| Formula | Symmetry | Case | Theory | Remark | Result |
|---|---|---|---|---|---|
| Ti-terminated rock-salt TiN(111) / bcc W(110) junction | - | lowest layer listed first, 9 and 10 surface cells matched, strain within 0.9%, close-packed rows parallel | r²SCAN | this method missed its lab check; an idealized interface | work of adhesion (between the lower TiN and the upper W) 5.51 J/m² |
| hexagonal La2O3 | - | H_i-H_i pair, q = -1, S = 1/2, approximately C2 symmetry | HSE06 | this charge is never the stable one | net spin on all the H atoms 0.66 electrons; net spin on all the La atoms 0.00 electrons; net spin on all the O atoms 0.34 electrons |
| an isolated pair of neutral Ni and Hg atoms | - | lowest electronic state found, head-on collision, by centre-of-mass energy | scalar-relativistic ωB97M-V | not checked against measurements | distance of closest approach (at 1000 eV) 0.661 Å; distance of closest approach (at 3000 eV) 0.4858 Å |
| amorphous indium gallium zinc oxide with an atomic ratio of In:Ga:Zn = 3:2:1 | - | In atom (bonded to 6 O; to 5 O without the defect; 3.53 Å from the defect) at interstitial H (charge -1; as a hydroxyl; nearest metals Zn at 2.3 Å, Ga at 2.5 Å, In at 2.7 Å, In at 2.7 Å and In at 2.7 Å) | r²SCAN | not checked against measurements; a learned potential made the glass; it may ionize in a larger cell; metals trap two of the electrons, and in HSE06 such forms are almost never as stable as charge +1; includes a lasting rearrangement of the glass; without the cell's charged background, about 0.2 eV higher per unit of positive charge; with the core hole its sign may differ | initial-state In 1s binding-energy shift (relative to its element's mean in the defect-free film) -0.28 eV; initial-state In 1s binding-energy shift (relative to the same atom without the defect) -0.16 eV |
| cubic Au | Fm-3m | vacancy-mediated jump of one Sn solute atom into an adjacent vacant Au site, jump vector (0, 0.5, 0.5) in fractional coordinates, jump length 2.92 Å | PBEsol + a wind-force scattering model | the same calculation in r2SCAN missed its lab check | electron-wind coefficient K, the wind's effective charge times the resistivity (negative if pushed along the electron flow) (current along the jump) -261 μΩ cm |
| Zr(OH)3⁺ + Cl + 2e⁻ channel in electron ionization of gaseous ZrCl(OH)3 | - | - | PBE0-D3(BJ)//ωB97X-D3(BJ) | not checked against measurements | thermochemical threshold energy at 0 K 11.42 eV |
| amorphous InGaZnO4 bearing 6.9 OH groups per square nanometer | - | B atom (in B2H5; bonded to 4 H and B) of reacted B2H6 (split into B2H5 (on O) and H (on Ga)), coverage = 0.86/nm2 | r²SCAN ΔSCF on r²SCAN+rVV10 geometries | not checked against measurements; one small patch, and a learned potential made the glass; the surface is metastable, as it has a lower form; other products may be lower | core-level B 1s binding-energy shift (relative to B bonded to 4 H and B in gaseous B2H6) -2.08 eV; initial-state part of the B 1s shift (relative to B bonded to 4 H and B in gaseous B2H6) -0.55 eV; final-state (screening) part of the B 1s shift (relative to B bonded to 4 H and B in gaseous B2H6) -1.53 eV |
| CuAl2 | I4/mcm | Cu-Al divacancy | r²SCAN | this method missed its lab check on diffusion in compounds; a lower path may exist | migration barrier (in the basal plane) 0.77 eV; activation energy of diffusion, formation plus migration (in the basal plane, stoichiometric crystal at 300 °C) 2.77 eV |
| tetragonal IrO2 | P42/mnm | rutile-type structure, in tension along [100], other stresses relaxed | r²SCAN | run without spin, though a magnetic state lies lower at the highest stress | stiffness of the softest long-wavelength acoustic wave (at 30% tensile strain) 23.9 GPa |
| CoH(PF3)4* dissociation to Co(PF3)4* and H* on the Al/Co-terminated CoAl(110) surface at a preadsorbed PF3 coverage of 1.9 nm⁻² | - | lateral cell area: 1.6 nm² | RPBE//rev-vdW-DF2 | the program warned about an electronic state; the reactant is unbound in this method, so this means little | activation barrier from the adsorbed reactant 0.84 eV |
| bulk AlF3 crystal | R-3c | etch reaction AlF3(s) + 3 Hacac(g) → Al(acac)3(g) + 3 HF(g) | RPBE//r²SCAN+rVV10 | only r2SCAN+rVV10 has a lab check's verdict | overall reaction energy per atom removed 1.61 eV |
| gas-phase dissociative ionization e⁻ + AlCl(OiPr) → Al(OiPr)⁺ + Cl + 2 e⁻ | - | - | r²SCAN-D4//ωB97X-D3(BJ) | not checked against measurements | thermochemical threshold energy at 0 K 11.59 eV |
| removal of one oxygen atom from an isolated IrO2Cl2 molecule to leave IrOCl2 | - | - | CCSD(T)//ωB97X-D3(BJ) | not checked against measurements; some of this molecule's thresholds have a large triples correction | bond dissociation energy at 0 K 3.18 eV |
| pair of neutral Ge and Kr atoms in vacuum | - | for the lowest-energy unrestricted determinant found | scalar-relativistic r²SCAN | - | net number of unpaired spins (0.6 Å apart) 4; net number of unpaired spins (0.7 Å apart) 2; net number of unpaired spins (0.8 Å apart) 2; net number of unpaired spins (0.9 Å apart) 2; net number of unpaired spins (1 Å apart) 2; net number of unpaired spins (1.1 Å apart) 2 |
| W(OH)Cl4(ads) → WOCl4(ads) + H(ads) on Si-terminated tetragonal WSi2(112) | - | - | harmonic transition-state theory on optB88-vdW//rev-vdW-DF2 | the same calculation in rev-vdW-DF2 missed its lab check on barriers; only an estimate, as no saddle converged | log10 of the backward rate constant in s⁻¹ (300 °C, per site at unit coverages) 0.3 |
| bare RuAl(110) | - | reacted SiMe3Cl (split into C2H6Si (on Ru), CH3 (on Ru) and Cl (on Al and Ru)), coverage 1.00 per nm² | r²SCAN on r²SCAN+rVV10 geometries | other products may be lower | work function with the adsorbate 4.38 eV |
| intermediate in the gas-phase ligand metathesis TaF5 + AlCl3 → TaClF4 + AlCl2F | - | total spin 0, having both the existing and the new bonds | ωB97X-D3(BJ) | - | entropy at 298 K and 1 bar relative to the separated reactants -164.7 J/(mol K); total Hirshfeld charge on the first reactant's atoms 0.01 e |
| ZrO2, polar orthorhombic Pca21 structure, O sublattice 6.25% vacant with no charge compensation | - | σ = 0, Zr32O60 cell, uniform +P → tetragonal → −P switching | GGA-PBEsol | not checked against measurements; probably an upper bound | switching barrier 45.3 meV per formula unit |
| AlI3 bound to hydroxylated α-Al2O3(0001), areal density of bridging OH 15.3/nm² | - | associative (non-dissociative) adsorption at 0.73 nm⁻² | RPBE-D3//r²SCAN+rVV10 | not checked against measurements; counts from the monomer, though the vapour can be largely dimers | adsorption energy (negative if bound) -2.63 eV |
| the aqueous cleavage of the Si-N bond of Si(NHSiH3)3-NH2 (a cluster model of silicon nitride) by HF with H3O⁺ | - | 3 further explicit waters, etchant at 1 mol/L, its parts already together, associative path | r²SCAN-D4/SMD//B3LYP-D4 | this method missed its lab check | Gibbs energy of the reactant complex relative to the separated reactants (25 °C) -28.4 kJ/mol; Gibbs energy of the first transition state relative to the separated reactants (Si-F forms and 2 H transfers, 25 °C) -5.3 kJ/mol; Gibbs energy of the first intermediate relative to the separated reactants (adduct, 25 °C) -57.4 kJ/mol; Gibbs energy of the second transition state relative to the separated reactants (H transfer, 25 °C) -56.9 kJ/mol; Gibbs energy of the second intermediate relative to the separated reactants (adduct, 25 °C) -71.9 kJ/mol; Gibbs energy of the third transition state relative to the separated reactants (Si-N breaks, 25 °C) -27.9 kJ/mol |
| TiN(111), with a full layer of O in the places of the next N, and H on one O in three versus methylated amorphous SiO2 (a model of SiOCH), with 2.8 Si-CH3 and 1.4 OH per nm² | - | initial uptake of tricarbonyl(trimethylenemethane)ruthenium after the inhibitor bis(dimethylamino)dimethylsilane (100 Pa; a layer with a one-molecule gap in each cell wherever it stays, which leaves SiOCH with none), p_precursor = 10 Pa | transition-state theory on r²SCAN+rVV10 (no better than guessing on published processes) | this method missed its lab check on sticking probabilities; first steps on ideal surfaces, not a film's selectivity; one patch of a glass that a learned potential made; the limits are for a further step that takes 1 s or no time; the slab may have a lower form; this approach missed its lab check on selectivity; uptake on SiOCH may be too low; uptake on oxidised TiN is rough | lower limit of log10 of the uptake rate on oxidised TiN over that on SiOCH (250 °C) -3.4; lower limit of log10 of the uptake rate on oxidised TiN over that on SiOCH (350 °C) -4.3; upper limit of log10 of the uptake rate on oxidised TiN over that on SiOCH (250 °C) -2; upper limit of log10 of the uptake rate on oxidised TiN over that on SiOCH (350 °C) 0.5 |
| the gas-phase dissociative ionization e⁻ + ZnH(NMe2) → ZnH + NMe2⁺ + 2 e⁻ | - | - | CCSD(T)//ωB97X-D3(BJ) | not checked against measurements; a ground state's spin is unsure; the ion is taken intact, though it has a lower isomer | thermochemical threshold energy at 0 K 12.15 eV |
| aqueous [SnCl2(OH)3(H2O)]⁻ | - | octahedral, singlet | ωB97M-V/SMD//B3LYP-D4 with no outer waters | - | HOMO energy -10.151 eV; LUMO energy (may be a diffuse state) 0.227 eV; continuum solvation energy -288.7 kJ/mol; dipole moment (about the center of mass) 8.08 D |
| aqueous reaction in which H2O2 oxidizes the silicon–silicon bond of SiH2-Si on an edge of the hydrogen-capped ten-silicon cage representing the silicon (100) face | - | multistep oxidation in 1 M etchant with 3 extra explicit solvent waters | PBE0-D3(BJ)/SMD//B3LYP-D4 | this method missed its lab check | Gibbs energy of the reactant complex relative to the separated reactants (25 °C) 27.0 kJ/mol; Gibbs energy of the intermediate relative to the separated reactants (with the bond whole, 25 °C) 101.0 kJ/mol; Gibbs energy of the second transition state relative to the separated reactants (Si-O forms, Si-Si breaks and O-O breaks, 25 °C) 125.1 kJ/mol; Gibbs energy of the product complex relative to the separated reactants (25 °C) -416.0 kJ/mol |
| cubic RhSi | P213 | Cl_i defect | LAK + defect scattering theory | not checked against measurements; only the initial slope, as a whole at.% may add far less; may not be converged with the cell's size; a host atom left its site as it relaxed | residual resistivity in the dilute limit 700 μΩ cm per at.% |
| gas-phase electron-impact dissociative ionization e + GaH(AsH3) → GaH⁺ + AsH3 + 2e | - | - | CCSD(T)//ωB97X-D3(BJ) | not checked against measurements | thermochemical threshold energy at 0 K 8.63 eV |
| (100)-oriented orthorhombic Hf0.5Zr0.5O2 on amorphous SiO2 | - | Zr atom (bonded to 6 O at 2.05 to 2.46 Å; 2.1 Å from the defect's centre; 3.6 Å into the orthorhombic Hf0.5Zr0.5O2 from the interface) at an O vacancy (charge -2; 1.8 Å into the orthorhombic Hf0.5Zr0.5O2 from the interface) in a stack | HSE06 ΔSCF | atoms' shifts narrowly missed their lab check; one small model of the interface; the alloy is an ordered stand-in | core-level Zr 3d binding-energy shift (relative to the mean line inside the orthorhombic Hf0.5Zr0.5O2 without the defect) -2.76 eV |
| N-decorated O vacancy near the interface of amorphous Al2O3 on amorphous InGaZnO4 | - | 0.6 Å from interface 1 on the amorphous Al2O3 side | HSE06 | one site in one model; this method missed its lab check | isotropic N-14 hyperfine coupling of the atom with the most spin (charge state 0) 20.2 MHz |
| aqueous cleavage of the Ge-Ge bond of GeH2(GeH3)-GeH3 (a cluster model of germanium) by HF with H3O⁺ | - | reactants plus 3 explicit H2O, preformed etchant complex conc. 1 M, direct non-adduct route | r²SCAN-D4/SMD//B3LYP-D4 | this method missed its lab check; the change with temperature is unreliable; ωB97M-V's barriers for Ge and SiGe are far above those from measured etch rates | log10 of the Eyring rate per bond in s⁻¹ (80 °C, 1 mol/L of preassociated etchant) -14.2 |
| otherwise H-covered Si(001)-2×1, calculated in a cell of four dimers | - | reaction Cl* + H* → HCl(g) (recombinative desorption) at neighbouring atoms of two dimers in one row (Si-Cl and Si-H), lateral cell area of 1.18 nm² | transition-state theory on rev-vdW-DF2//r²SCAN+rVV10 | r2SCAN+rVV10 missed its lab check on barriers; a lower path may exist; the saddle may be that of another motion | log10 of the rate constant of crossing the barrier in s⁻¹ (400 °C) -6.6; log10 of the rate constant of crossing the barrier in s⁻¹ (600 °C) -1.7; log10 of the rate constant of crossing the barrier in s⁻¹ (800 °C) 1.4; log10 of the rate constant of crossing the barrier in s⁻¹ (1000 °C) 3.5 |
| tetragonal (P42/nmc) HfO2 with Zr on 25% of the cation sites, with the dopants filling adjacent cation planes in turn, normal to the polar phase's a axis | - | stress-free, Hf24Zr8O64 cell | GGA-PBEsol | - | shortest edge of the pseudocubic cell 5.051 Å; middle edge of the pseudocubic cell 5.051 Å; longest edge of the pseudocubic cell 5.171 Å |
| cubic CaF2 | Fm-3m | O_F-V_F pair, charge 0, C2v symmetry, local vibrational mode: the highest of 3 | r²SCAN | - | harmonic wavenumber 508 cm-1; harmonic wavenumber (¹⁸O in place of ¹⁶O at the defect's O) 488 cm-1 |